Calculated properties

1. Co₅Al in Cmmm, no. 65: MACE-MPA-0 (machine-learned potential) (remark: without LO-TO splitting) highest Γ-point phonon frequency 298 cm⁻¹
2. Sn₂O₃ in P2₁/c, no. 14, biaxial ε_∥ = -0.75%, (001) plane: r2SCAN V/N 14 Å3/atom
3. ZnGaAlS₂O₂ in C2, no. 5, (001) in-plane biaxial strain of +2%, no out-of-plane cell relaxation: HSE06 calculated VBM–CBM gap 2.5 eV
4. RbTlIn₂Cl₄ in P2/m, no. 10: PET-OMAD-S (machine-learned potential) V/N 32 Å3/atom
5. Al₄As₃Sb in P3m1, no. 156, in the Ga₄As₃Sb lattice: B1WC calculated minimum direct energy gap 1.429 eV
6. Mg2Cd3Se5 in I-4m2, +1% biaxial strain in the (001) plane: r2SCAN+rVV10 E_strain 0.690 meV/atom, mean biaxial stress (tension positive) 0.399 GPa
7. W₂N in P6₃/mmc, no. 194: HSE12s+SOC N(E) within ~0.2 eV of E_F 0.396 states/eV per atom
8. GaBiS₃ in P2₁/m, no. 11: PBEsol CBM effective mass 0.79 m0
9. NbAuAl2 in P4/mmm, -1% biaxial strain in the (100) plane: HSE06 calculated VBM–CBM gap 0.0 eV
10. M-type LuTaO4 in C2/c: HSE06 calculated VBM–CBM gap 5.7 eV
11. Zr₂VCr in R3̄m, no. 166, in the Zr₂VMo lattice: r2SCAN total magnetic moment per atom 0.5 μB/atom
12. SrNiSeO6 in P312: B3PW91 calculated VBM–CBM gap 3.3 eV